{"compound": "LiYZnP2", "space_group": "Pmmm", "method": "PBEsol", "density of states within about 0.2 eV of the Fermi level [states/eV per atom]": 0.222}
{"compound": "NaLiTa2S6", "space_group": "Cmmm", "method": "PBEsol", "density of states within about 0.2 eV of the Fermi level [states/eV per atom]": 0.190}
{"compound": "Hf2TiN3", "space_group": "I4/mmm", "system": "+4.5% shear strain between [110] and [001]", "method": "PBE", "density of states within about 0.2 eV of the Fermi level [states/eV per atom]": 0.335, "energy relative to the unstrained cell [meV/atom]": 8.829, "shear stress [GPa]": 5.532}
{"compound": "Zr3Ga2", "space_group": "P4/mbm", "method": "LDA", "density of states within about 0.2 eV of the Fermi level [states/eV per atom]": 1.118}
{"compound": "BaSi", "space_group": "Cmcm", "method": "PBE", "density of states within about 0.2 eV of the Fermi level [states/eV per atom]": 0.330, "mean Fermi velocity [10⁵ m/s]": 3.293}
{"compound": "ordered W0.5Mo0.5", "space_group": "Amm2", "system": "-0.75% uniaxial strain along [010]", "method": "r2SCAN", "density of states within about 0.2 eV of the Fermi level [states/eV per atom]": 0.480}
{"compound": "rock-salt NbC", "space_group": "Fm-3m", "system": "+2.25% biaxial strain in the (001) plane", "method": "LAK", "density of states within about 0.2 eV of the Fermi level [states/eV per atom]": 0.377, "mean Fermi velocity [10⁵ m/s]": 8.085, "energy relative to the unstrained cell [meV/atom]": 23.80, "mean in-plane stress, positive in tension [GPa]": 14.40}
{"compound": "HfV2MoN4", "space_group": "P2/m", "system": "-2.4% biaxial strain in the (001) plane", "method": "LDA", "density of states within about 0.2 eV of the Fermi level [states/eV per atom]": 0.336}
{"compound": "ZrPd", "space_group": "Pm-3m", "system": "on the lattice of TiPd", "method": "WC", "density of states within about 0.2 eV of the Fermi level [states/eV per atom]": 1.040, "mean Fermi velocity [10⁵ m/s]": 5.620}
{"compound": "BaCaAu2Si2", "space_group": "Pmm2", "system": "-4.5% uniaxial strain along [001]", "method": "PBE", "density of states within about 0.2 eV of the Fermi level [states/eV per atom]": 0.564}
{"compound": "PtCuAl4", "space_group": "Cmmm", "system": "at 12 GPa", "method": "PBE", "density of states within about 0.2 eV of the Fermi level [states/eV per atom]": 0.321}
{"compound": "NiAgCu2", "space_group": "P4/mmm", "method": "PBEsol", "remark": "doubtful", "density of states within about 0.2 eV of the Fermi level [states/eV per atom]": 0.545, "mean Fermi velocity [10⁵ m/s]": 4.796}